Simulation summary

| compound | space group | system | theory | result |
|---|---|---|---|---|
| W2Mn4GeSi | P4/mmm | - | HSE06 hybrid DFT | volume per atom 12 Å³/atom |
| cesium sodium scandium chloride double perovskite | - | on the lattice of Cs2NaTbCl6 | PET-OMat-S (machine-learned potential) | vL (polycrystal) 2.798 km s⁻¹; transverse sound velocity vt of the polycrystalline aggregate 1.614 km s⁻¹; Debye temperature derived from elastic moduli 167.0 K |